Simulation summary

formula  space group  method  mean distance from the S site to its first shell of neighbours [Å]
TiS2  P21/c  DFT-r2SCAN  2.494
LaNbS4  C2/c  DFT-PBEsol  2.396
V₂S₅  No. 11  r2SCAN+D3(BJ)  2.239
InAlS3  Cc  DFT-HSE06  2.373
Ba₂Sb₂S₅  No. 14  DFT-r2SCAN  2.531
Sc₂S₃  No. 12  DFT-HSE06  2.595